Formula & Space group & Case & Functional & Remark & Result \\
\hline
monoclinic ordered Hf$_{0.5}$Zr$_{0.5}$O$_2$ & Pc, No. 7 & F$_\text{O}$–C$_\text{O}$ center, alloy with ordered site occupancies, energetically preferred defect structure taken separately for each charge & HSE06 & not checked against measurements & charge-state transition level (1−/2−) referenced to the VBM 5.53 eV; dε(-1/-2)/dP, referenced to the VBM 19 meV/GPa; pressure coefficient of E$_C$ − ε(-1/-2) -8 meV/GPa \\
atomic I adsorbed on Si-terminated tetragonal MoSi2(112) & - & - & RPBE//rev-vdW-DF2 & the same calculation in rev-vdW-DF2 missed its lab check & chemisorption or physisorption energy (negative if bound) -2.32 eV; formation energy ΔE$_f$ with respect to gaseous HI and H$_2$ -1.29 eV \\